Computed values

With RPBE on rescaled r²SCAN geometries, we obtain for a suspended (110)-oriented film, 0.29 nm in thickness, of ditantalum silicide (Ta₂Si) (I4/mcm, #140) (3 atomic layers, both faces Ta-terminated and cut 0.75 Å above the next Si layer, in a competing spin state with moments of up to 0.14 μB that sum to 0.26 μB) (remark: the relaxation wasn't fully converged; functionals differ widely on its moments) an energy per 4-atom cell above the magnetic state with local moments of up to 0.13 μB totaling 0.16 μB of 0.00 eV.